With r²SCAN+rVV10, we obtain for a free-standing (011) slab of polar orthorhombic (Pca21) ZrO2 with 8 cation layers (polar axis along c, under -3% biaxial strain, 1 OH⁻ adsorbed on the positive surface and 1 H⁺ on the negative surface per 36 Å² cell) (remark: not checked against measurements; it may have no barrier to the lower form; only metastable) an interlayer separation Δz between cation planes 1 and 2 (plane 1 at the positive polar surface) of 1.477 Å, an interlayer separation Δz between cation planes 2 and 3 (plane 1 at the positive polar surface) of 2.011 Å, an interlayer separation Δz between cation planes 3 and 4 (plane 1 at the positive polar surface) of 1.800 Å, an interlayer separation Δz between cation planes 4 and 5 (plane 1 at the positive polar surface) of 1.904 Å, an interlayer separation Δz between cation planes 5 and 6 (plane 1 at the positive polar surface) of 1.835 Å and an interlayer separation Δz between cation planes 6 and 7 (plane 1 at the positive polar surface) of 2.102 Å.